Ir2Mg3Sr4 (space group C2/m, No. 12) by r²SCAN → mean atoms-in-molecules (AIM) basin volume for Sr 27.0 Å^3, mean atoms-in-molecules (AIM) basin volume for Mg 21.6 Å^3, mean atoms-in-molecules (AIM) basin volume for Ir 49.2 Å^3
Co10Mn4Si5V (space group R-3m, No. 166) by r²SCAN → mean atoms-in-molecules (AIM) basin volume for V 8.8 Å^3, mean atoms-in-molecules (AIM) basin volume for Mn 9.5 Å^3, mean atoms-in-molecules (AIM) basin volume for Co 11.3 Å^3, mean atoms-in-molecules (AIM) basin volume for Si 11.8 Å^3
AuKO (space group I4/mmm, No. 139) by r²SCAN → hull distance 0.0 meV per atom, crystal binding energy relative to isolated atoms 3.33 eV per atom, D_calc 6.44 g/cc, formation energy E_f calculated with spin–orbit coupling (SOC) -0.953 eV per atom
Ag4F2O (space group C2/m, No. 12) by r²SCAN → ⟨q_Bader⟩(Ag) 0.61 e, ⟨q_Bader⟩(O) -0.95 e, ⟨q_Bader⟩(F) -0.74 e
Sc2Ru5SnB2 (space group P4/mbm) by r²SCAN → ⟨q_Bader⟩(Sc) 1.61 e, ⟨q_Bader⟩(Ru) -0.59 e, ⟨q_Bader⟩(Sn) 0.34 e, ⟨q_Bader⟩(B) -0.31 e
AmClO3Ti (space group C2/m, No. 12) by r²SCAN → O 2p electron count per atom (filled states) 4.8, band center ε_2p − E_VBM of occupied O states -3.93 eV, Cl 3p electron count per atom (filled states) 5.3, band center ε_3p − E_VBM of occupied Cl states -3.81 eV
Sr2PdZn2P3 (space group P63/mmc) by HSE06 → theoretical band-gap energy 0.00 eV
AgCa8Ni2 (space group P-1, No. 2) by r²SCAN → 11 component of the elastic stiffness tensor in Voigt notation 34.1 GPa, 12 component of the elastic stiffness tensor in Voigt notation 16.5 GPa, 13 component of the elastic stiffness tensor in Voigt notation 18.0 GPa, 22 component of the elastic stiffness tensor in Voigt notation 44.6 GPa, 23 component of the elastic stiffness tensor in Voigt notation 16.4 GPa, 33 component of the elastic stiffness tensor in Voigt notation 46.8 GPa
La2Rh2Ga (space group C2/c) by r²SCAN → ⟨q_Bader⟩(La) 1.33 e, ⟨q_Bader⟩(Rh) -1.19 e, ⟨q_Bader⟩(Ga) -0.28 e
GaTe5Y6 (space group C2/m, No. 12) by r2SCAN+rVV10 → Fermi-level density of states g(E_F) in the presence of SOC 0.43 per eV per atom
FePdSe4 (space group C2/m, No. 12) by r2SCAN+rVV10 → 11 component of the elastic stiffness tensor in Voigt notation 72.7 GPa, 12 component of the elastic stiffness tensor in Voigt notation 26.4 GPa, 13 component of the elastic stiffness tensor in Voigt notation 48.1 GPa, 22 component of the elastic stiffness tensor in Voigt notation 121 GPa, 23 component of the elastic stiffness tensor in Voigt notation 50.0 GPa, 33 component of the elastic stiffness tensor in Voigt notation 91.5 GPa
C8H7Cl4N2O2 (space group P2_1/m, No. 11) by r2SCAN+rVV10 → mean atoms-in-molecules (AIM) basin volume for C 8.3 Å^3, mean atoms-in-molecules (AIM) basin volume for H 3.6 Å^3, mean atoms-in-molecules (AIM) basin volume for O 15.2 Å^3, mean atoms-in-molecules (AIM) basin volume for N 17.8 Å^3, mean atoms-in-molecules (AIM) basin volume for Cl 26.6 Å^3
Cs4Na2BiSb (space group P-6m2) by r2SCAN shifted to the HSE06 gap with spin–orbit coupling → long-wavelength refractive index 2.78, high-frequency dielectric constant ε_∞ 7.75, optical constant n at 589 nm 2.63, birefringence Δn at long wavelengths 0.172, birefringence Δn at 589 nm 0.001, direct absorption edge (α = 1 μm⁻¹) 0.87 eV
La6PtRh2Ru (space group R3, No. 146) by r²SCAN → V_zz at the Ru nucleus -5.08 ×10²¹ V/m², η_Q(Ru) 0.00, magnitude of C_Q(Ru) 56.6 MHz, maximum ruthenium nuclear quadrupole resonance (NQR) frequency 17.0 MHz
AsCl3F6Te (space group P2_1/c, No. 14) by r2SCAN+rVV10 → hull distance 0.0 meV per atom, crystal binding energy relative to isolated atoms 3.16 eV per atom, D_calc 3.40 g/cc, formation energy E_f calculated with spin–orbit coupling (SOC) -1.810 eV per atom
o-B12C2Mg by r²SCAN → electron band mass 0.56 mₑ